SiO2 on Si0.75Ge0.25(001) biaxially strained to the Si lattice constant, Si atom (bonded to 4 O at 1.59 to 1.73 Å; 2.4 Å from the defect's centre; 1.5 Å into the amorphous SiO2 from the interface) at interstitial H (charge +1; 1.4 Å into the amorphous SiO2 from the interface) in a stack by PBEsol ΔSCF on HSE06 geometries (remark: atoms' shifts narrowly missed their lab check; one small model of the interface; the alloy is an ordered stand-in; a final state kept from drawing electrons into an empty level; the frozen core made Si's shifts 12% too large in test molecules) -> core-level Si 2p binding-energy shift (relative to the same atom without the defect) 1.19 eV, initial-state part of the Si 2p shift (relative to the same atom without the defect) 1.21 eV, final-state (screening) part of the Si 2p shift (relative to the same atom without the defect) -0.02 eV
gas-phase dissociative ionization e⁻ + SiF4(thf) → SiF3(thf)⁺ + F + 2 e⁻, thf: tetrahydrofuran by PBE0-D3(BJ)//ωB97X-D3(BJ) (remark: not checked against measurements) -> thermochemical threshold energy at 0 K 11.67 eV
otherwise hydrogen-covered Si0.75Ge0.25(001)-(2×1) surface, epitaxially strained to the Si lattice parameter (−1.0%), reaction Cl* + H* → HCl(g) (recombinative desorption) at the two atoms of one dimer (Ge-Cl and Ge-H), in-plane supercell area 2.36 nm² by transition-state theory on ωB97M-V//r²SCAN+rVV10 with a CCSD(T) cluster correction (remark: r2SCAN+rVV10 missed its lab check on barriers; one random arrangement of the alloy; the products lie above the transition state) -> log10 of the rate constant of crossing the barrier in s⁻¹ (400 °C) -1.5, log10 of the rate constant of crossing the barrier in s⁻¹ (600 °C) 1.9, log10 of the rate constant of crossing the barrier in s⁻¹ (800 °C) 4.0, log10 of the rate constant of crossing the barrier in s⁻¹ (1000 °C) 5.5
gaseous ZnMe2(PH3), name: dimethyl(phosphine)zinc by ωB97M-V without VV10//ωB97X-D3(BJ) -> dipole moment 1.95 D
a-In–Ga–Zn–O with cation ratio In:Ga:Zn = 1:3:6, In atom (neighbours O at 2.06, 2.08, 2.08, 2.18 and 2.22 Å; nearest metal Zn at 2.94 Å; 6.5 Å from the defect) at an O vacancy holding one H (charge 0; as H on metal; the missing O was bonded to 1 In and 2 Zn; nearest metals Zn at 1.8 Å, In at 2.2 Å, Zn at 2.5 Å, Zn at 2.8 Å and Zn at 3.0 Å) by DFT-r2SCAN (remark: a learned potential made the glass; it may ionize in a larger cell; this form is never the stable one in HSE06) -> net s spin on the atom (in its PAW sphere) 0.004 electrons, net p spin on the atom (in its PAW sphere) 0.000 electrons, net d spin on the atom (in its PAW sphere) 0.000 electrons
dissociative attachment process e + SiF2BrI → I⁻ + SiF2Br in the gas phase by CCSD(T)//ωB97X-D3(BJ) (remark: not checked against measurements) -> thermochemical threshold energy at 0 K 0.28 eV
pre-reaction complex of the gas-phase ligand exchange MoO2I2 + AlH(CH3)2 → MoH(O)2I + Al(CH3)2I, singlet spin state by ωB97X-D3(BJ) -> entropy at 298 K and 1 bar relative to the separated reactants -184.3 J/(mol K), Mo-Al distance (additional bond between the two reactants) 2.84 Å, Mo-Al Mayer bond order (additional bond between the two reactants) 0.18, O-Al distance (additional bond between the two reactants) 1.94 Å, O-Al Mayer bond order (additional bond between the two reactants) 0.51, total Hirshfeld charge on the first reactant's atoms 0.09 e
AlMe2(OiPr) adsorbed on Si(111), with one H on each top Si atom, coverage 0.87 per nm², intact by r²SCAN+rVV10 (remark: not checked against measurements; counts from the monomer, though the vapour can be largely dimers) -> adsorption energy (negative if bound) -0.47 eV
the gas-phase reaction Pt(MeCp)Me3 + H2 → Pt(MeCp)HMe2 + CH4 by transition-state theory on r²SCAN-D4//PBE0-D3(BJ) (remark: not checked against measurements; oxidative addition wasn't searched) -> log10 of the rate per molecule in s⁻¹ under 100 Pa of the co-reactant (200 °C) -12.9, log10 of the rate per molecule in s⁻¹ under 100 Pa of the co-reactant (300 °C) -10.0, log10 of the rate per molecule in s⁻¹ under 100 Pa of the co-reactant (400 °C) -7.9
CuAl2 (space group I4/mcm), Ru migration by the vacancy mechanism, on Al's site, paired with a vacancy of Al, rich limits set by the pure elements or spontaneous vacancies, ignoring other compounds by DFT-r2SCAN (remark: this method missed its lab check; an upper bound; diffusion in real samples may be far faster) -> activation energy of diffusion with equilibrium vacancies (Cu-rich) 2.15 eV, activation energy of diffusion with equilibrium vacancies (Al-rich) 2.39 eV
Pt4 cluster adsorbed on the bare (100) surface of distorted cubic TaN, lowest-energy structure lying parallel to the surface by DFT-PBEsol (remark: a soft, vacancy-free slab, unlike the real crystal) -> shortest Pt-Pt distance within the cluster 2.58 Å, shortest distance to a surface Ta atom 2.56 Å, net Bader charge on the cluster -2.27 e, net Hirshfeld spin moment on the cluster 0.0 μB, adhesion energy against the free cluster frozen in this shape (positive if bound) 13.83 eV
amorphous oxide of Ga and Zn in the atomic ratio 5:1, O vacancy holding one H (charge 0; as H on metal; the missing O was bonded to 3 Ga; nearest metals Ga at 1.7 Å, Ga at 1.9 Å, Ga at 2.1 Å, Ga at 3.4 Å and Ga at 3.5 Å) by HSE06 on r²SCAN geometries (remark: not checked against measurements; a learned potential made the glass; it may ionize in a larger cell; this form is never the stable one in HSE06) -> standard deviation of the whole ESR pattern from In, Ga and H hyperfine splittings 80.9 mT, standard deviation of the whole ESR pattern from In, Ga and H hyperfine splittings (without the nucleus that adds most) 47.5 mT, participation ratio of the spin (as a share of a cell of about 170 atoms) 0.048